Simulation summary

CaRuB (P4/nmm) by PBEsol → mean density of states in a window of roughly ±0.4 eV centred on EF 0.592 states/eV per atom, G_Hill 27.84 GPa, VRH Young's modulus 67.09 GPa, C13 6.24 GPa, C33 36.92 GPa, C44 10.09 GPa
Ag₃AlCa₂Sn₄ (P4̄m2), Agᵢ⁰, cell size N_atoms = 30 by r²SCAN+rVV10 → mean density of states in a window of roughly ±0.4 eV centred on EF 0.201 states/eV per atom
BaLiPdZn (R3m) by PBEsol → mean density of states in a window of roughly ±0.4 eV centred on EF 0.562 states/eV per atom
AuNi₂Sc (P4/mmm) by vdW-DF3-opt1 (remark: doubtful) → mean density of states in a window of roughly ±0.4 eV centred on EF 0.387 states/eV per atom